Rb$_2$CsAsF$_6$ in R3 was studied in CAM-B3LYP (remark: without LO-TO splitting), where its maximum zone-center phonon frequency (no LO-TO splitting) equals 513 cm⁻¹.
Within DFT-r2SCAN, GaAlTe$_3$ in Cc (under biaxial strain of -1% in the (100) plane) (remark: without LO-TO splitting) is found to have a maximum zone-center phonon frequency (no LO-TO splitting) of 341 cm⁻¹.